| formula | symmetry | case | method | remark | result |
|---|---|---|---|---|---|
| perovskite SrTiO₃ with 1 Ti replaced by Zr in a supercell of 4 formula units | - | (001) film at 0% biaxial strain, space group P1, pseudocubic axes a ≤ b, single domain at 0 K and fixed strain | r²SCAN+rVV10 with PBEsol's Born charges and ε∞ | this method missed its lab check; for one orientation of the dopants; the cell is polar, so this may be a frozen ferroelectric's response; omits the quantum motion that keeps real SrTiO3 non-polar | permittivity between fields of ±1 MV/cm (normal to the film) 51.4; polarization induced by 1 MV/cm (normal to the film, in the stiffer sense) 4.02 μC/cm²; energy density stored at 1 MV/cm (normal to the film, in the stiffer sense) 1.97 J/cm³ |
| gaseous SnCl4(py) | - | name: tetrachloro(pyridine)tin | ωB97X-D3(BJ) | - | Hirshfeld charge on the Sn atom 0.52 e; least positive Hirshfeld charge on one Cl atom -0.23 e; most positive Hirshfeld charge on one Cl atom -0.19 e; Hirshfeld charge on the pyridine ligand 0.27 e |
| bond-switching model of amorphous SiO₂ at normal density | - | reaction Si-O + NH3 → Si-NH2 + H-O of one molecule with one Si-O bond, at one 1.62 Å bond picked as typical, with the attacked Si bonded to 4 O, and the leaving O to 2 Si at an angle of 157° to the bond, in the product | r²SCAN+rVV10 | the glass is a bond-switching model | distance from the attacked Si to the leaving O 2.91 Å; distance from the attacked Si to the molecule's N 1.69 Å; distance from the molecule's N to the transferred H 3.51 Å; distance from the leaving O to the transferred H 0.97 Å |
| NH* on Cu(111) | - | 0.9 nm² cell | rev-vdW-DF2 | at best metastable in rev-vdW-DF2 | mean formation energy per adsorbate (15.5 per nm², against NH3(g) and H2(g)) 2.23 eV |
| Σ5 (310)[001] symmetric tilt coincidence-site-lattice boundary in CsCl-type RhAl with Si occupying the Rh site | - | one solute atom per 0.84 nm² | DFT (PBEsol) | not checked against measurements | Rice-Wang change in the work of separation per solute atom (negative if embrittling) (solute at its most stable site on either fracture surface) -1.06 eV |
| gas-phase ion-pair formation e⁻ + ZnMe(dmp) → Zn(dmp)⁺ + CH3⁻ + e⁻ | - | dmp: 3-dimethylaminopropyl | B2GP-PLYP-D3(BJ)//ωB97X-D3(BJ) | not checked against measurements | thermochemical threshold energy at 0 K 8.74 eV |
| InGaZnO₄ in the amorphous phase | - | O atom (bonded to 2 In and 1 Ga; 2.49 Å from the defect) at interstitial H (charge -1; as H on metal; nearest metals Zn at 1.7 Å, Zn at 1.7 Å, Ga at 2.2 Å, In at 2.8 Å and In at 3.0 Å) | LAK on r²SCAN geometries | such values missed their lab check; a learned potential made the glass; usually not the lowest form at this charge | quadrupole coupling C_Q of ¹⁷O 4.33 MHz |
| orthorhombic Sr₂Rh₅B₄ | No. 69 | r2SCAN structure, axes a < b < c | PBEsol + Boltzmann transport with a constant mean free path | the same calculation in r2SCAN missed its lab check | ordinary weak-field Hall coefficient at 295 K (negative if electron-like) (field along a) 1.51 ×10⁻¹⁰ m³/C; ordinary weak-field Hall coefficient at 295 K (negative if electron-like) (field along b) 6.04 ×10⁻¹⁰ m³/C; ordinary weak-field Hall coefficient at 295 K (negative if electron-like) (field along c) 5.76 ×10⁻¹⁰ m³/C; ordinary weak-field Hall coefficient at 295 K (negative if electron-like) (averaged over directions) 4.43 ×10⁻¹⁰ m³/C |